Simulation summary

Calculations on HfSnS3O in Cm (+1.2% [010] uniaxial strain) with PBE yield a volume of 21.7 A^3/atom.
With PBE, we obtain for In3AlO6 in R3 a static relative permittivity of 13.8.
With rev-vdW-DF2, we obtain for W2SnMoSe4Te4 in Cm (+2% biaxial strain in the (100) plane, other dimensions held) a density of states N(E) averaged over approximately EF ± 0.4 eV of 0.254 states/eV per atom, a strain energy Es of 8.212 meV per atom and a half-trace of the in-plane stress tensor (compression negative) of 2.638 GPa.
Calculations on TaVO5 in Pm with PBEsol yield a calculated energy band gap of 0.88 eV.
Calculations on tantalum monophosphide in P-6m2 (at 2.5 GPa) with PBE yield a volume of 15.8 A^3/atom.
With r²SCAN, we obtain for Fe3Ni4Pt in I4/mmm a total magnetic moment per atom of 1.49 Bohr magnetons per atom.
With MACE-MPA-0 (machine-learned potential), we obtain for CrZnSSe in Cm (remark: not the ground state; doubtful) a formation energy per atom of -0.50 eV/atom.
With r²SCAN, we obtain for Ba2MnFeO6 in P4/mmm (+2% biaxial strain in the (001) plane) a total magnetic moment per atom of 0.70 Bohr magnetons per atom.